Calculated properties

r²SCAN with HSE06 band edges run on K2Ca6Si4O15 [P2/c], interstitial O, in the growth that favours it most finished: formation energy ΔEf with the Fermi level at the center of the bandgap = 1.35 eV
r²SCAN run on bismuth niobium oxide Bi₅Nb₂O₁₂ [#12], (101̄) face, outermost layer O, subsurface O and Bi finished: surface energy γ = 0.21 J m⁻²